First-principles data

[r2SCAN+DMFT at 600 K with J = 0.35 eV and a fixed double counting] D03 triiron aluminide, j: 0.35, double counting: fixed, bands: r2scan, kelvin: 600: resistivity's change with a tenth of the assumed scattering rate = 31 %, paramagnet's electronic thermal conductivity at 600 K by DMFT = 9.0 W/(m K)
[r2SCAN+DMFT at 600 K with J = 0.3 eV and a fixed double counting] Heusler GaMnCo2 [Fm-3m], j: 0.3, double counting: fixed, bands: r2scan, kelvin: 600: resistivity's change with a tenth of the assumed scattering rate = 26 %, paramagnet's power factor at 600 K by DMFT = 4.7 μW/(cm K²), paramagnet's electronic thermal conductivity at 600 K by DMFT = 11.4 W/(m K)
[r2SCAN+DMFT at 600 K with a fixed double counting] Ni13Fe3 [P-6m2]: resistivity's change with a tenth of the assumed scattering rate = 16 %, paramagnet's electronic thermal conductivity at 600 K by DMFT = 19.9 W/(m K)
[PBEsol+DMFT at 600 K] Mn2Cu3Sr4O4Se4 [Ibam]: resistivity's change with a tenth of the assumed scattering rate = 29 %, paramagnet's electronic thermal conductivity at 600 K by DMFT = 1.0 W/(m K)
[r2SCAN+DMFT at 600 K with a fixed double counting] In2Fe8Si [C2/m]: resistivity's change with a tenth of the assumed scattering rate = 3 %, paramagnet's electronic thermal conductivity at 600 K by DMFT = 9.9 W/(m K)
[PBEsol+DMFT at 600 K] Ru2Mn2Cu3CaO12 [C2/m]: resistivity's change with a tenth of the assumed scattering rate = 18 %, paramagnet's electronic thermal conductivity at 600 K by DMFT = 3.2 W/(m K), paramagnet's power factor at 600 K by DMFT = 0.2 μW/(cm K²)
[r2SCAN+DMFT at 600 K with a fixed double counting] Co12Zr2P7 [P-6]: resistivity's change with a tenth of the assumed scattering rate = 29 %, paramagnet's electronic thermal conductivity at 600 K by DMFT = 5.3 W/(m K)
[r2SCAN+DMFT at 600 K with a fixed double counting] Co9Ge4B2 [I-42m]: resistivity's change with a tenth of the assumed scattering rate = 64 %
[r2SCAN+DMFT at 600 K with a fixed double counting] GaCo2Ge [Fm-3m], double counting: fixed, bands: r2scan, kelvin: 600: resistivity's change with a tenth of the assumed scattering rate = 68 %
[r2SCAN+DMFT at 600 K] SrNiO3 [Pm-3m]: resistivity's change with a tenth of the assumed scattering rate = 87 %
[PBEsol+DMFT at 600 K] La3Os2O10 [C2/m], double counting: following, bands: pbesol, kelvin: 600: resistivity's change with a tenth of the assumed scattering rate = 42 %, paramagnet's power factor at 600 K by DMFT = 1.4 μW/(cm K²), paramagnet's electronic thermal conductivity at 600 K by DMFT = 0.7 W/(m K)
[r2SCAN+DMFT at 600 K with a fixed double counting] Fe7Ge4 [Cmcm]: resistivity's change with a tenth of the assumed scattering rate = 4 %, paramagnet's power factor at 600 K by DMFT = 1.4 μW/(cm K²), paramagnet's electronic thermal conductivity at 600 K by DMFT = 9.6 W/(m K)
[r2SCAN+DMFT at 600 K with a fixed double counting] MnPtZn2 [Fm-3m], double counting: fixed, bands: r2scan, kelvin: 600: resistivity's change with a tenth of the assumed scattering rate = 1 %, paramagnet's power factor at 600 K by DMFT = 0.1 μW/(cm K²), electrons' thermal conductivity at 600 K by DMFT = 9.1 W/(m K)
[r2SCAN+DMFT at 600 K with a fixed double counting] CoFe3B4 [Pm]: resistivity's change with a tenth of the assumed scattering rate = 23 %, paramagnet's electronic thermal conductivity at 600 K by DMFT = 9.8 W/(m K)
[r2SCAN+DMFT at 600 K with a fixed double counting] Ga6Co5 [Immm]: resistivity's change with a tenth of the assumed scattering rate = 83 %
[r2SCAN+DMFT at 600 K with a fixed double counting] full-Heusler SnFeCo2: resistivity's change with a tenth of the assumed scattering rate = 9 %, paramagnet's power factor at 600 K by DMFT = 11.5 μW/(cm K²), paramagnet's electronic thermal conductivity at 600 K by DMFT = 9.2 W/(m K)
[r2SCAN+DMFT at 600 K with a fixed double counting] Ga2Fe6B [Fm-3m], double counting: fixed, bands: r2scan, kelvin: 600: resistivity's change with a tenth of the assumed scattering rate = 9 %, paramagnet's power factor at 600 K by DMFT = 0.0 μW/(cm K²), paramagnet's electronic thermal conductivity at 600 K by DMFT = 11.8 W/(m K)
[r2SCAN+DMFT at 600 K with a fixed double counting] Sn6Mn6Zr [P6/mmm]: resistivity's change with a tenth of the assumed scattering rate = 1 %, paramagnet's power factor at 600 K by DMFT = 0.0 μW/(cm K²), paramagnet's electronic thermal conductivity at 600 K by DMFT = 7.0 W/(m K)
[r2SCAN+DMFT at 600 K with a fixed double counting] Co4Fe5 [I4/mmm], double counting: fixed, bands: r2scan, kelvin: 600: resistivity's change with a tenth of the assumed scattering rate = 8 %, paramagnet's power factor at 600 K by DMFT = 0.4 μW/(cm K²), paramagnet's electronic thermal conductivity at 600 K by DMFT = 18.3 W/(m K)
[r2SCAN+DMFT at 600 K with a fixed double counting] FeNbGe [P-62m]: resistivity's change with a tenth of the assumed scattering rate = 22 %, paramagnet's power factor at 600 K by DMFT = 0.1 μW/(cm K²), paramagnet's electronic thermal conductivity at 600 K by DMFT = 8.0 W/(m K)
[r2SCAN+DMFT at 600 K with a fixed double counting] Ga2Co5Fe [P4/mmm], double counting: fixed, bands: r2scan, kelvin: 600: resistivity's change with a tenth of the assumed scattering rate = 4 %, paramagnet's power factor at 600 K by DMFT = 0.8 μW/(cm K²), paramagnet's electronic thermal conductivity at 600 K by DMFT = 8.9 W/(m K)
[r2SCAN+DMFT at 600 K] IrBiO4 [P2_1/c]: resistivity's change with a tenth of the assumed scattering rate = 61 %
[r2SCAN+DMFT at 600 K with a fixed double counting] Fe4Co8GaSi3 [R-3m]: resistivity's change with a tenth of the assumed scattering rate = 10 %, paramagnet's power factor at 600 K by DMFT = 9.0 μW/(cm K²), paramagnet's electronic thermal conductivity at 600 K by DMFT = 9.7 W/(m K)
[r2SCAN+DMFT at 600 K with a fixed double counting] MnFe2Ga3 [P4/mmm], double counting: fixed, bands: r2scan, kelvin: 600: resistivity's change with a tenth of the assumed scattering rate = 6 %, paramagnet's power factor at 600 K by DMFT = 0.1 μW/(cm K²), paramagnet's electronic thermal conductivity at 600 K by DMFT = 9.0 W/(m K)